Calculated properties

When Cr on Al's site in In3AlAs4 in P-43m (an ordered alloy) is calculated with DD-RSH-CAM, the closest chromium–arsenic distance, charge state +1 is 2.48 angstrom, the distance of the Cr atom from the lattice site, charge +1 is 0.05 angstrom, the closest chromium–arsenic distance, charge state 0 is 2.50 angstrom, the distance of the Cr atom from the lattice site, charge 0 is 0.13 angstrom, the closest chromium–arsenic distance, charge state -1 is 2.54 angstrom and the distance of the Cr atom from the lattice site, charge -1 is 0.00 angstrom.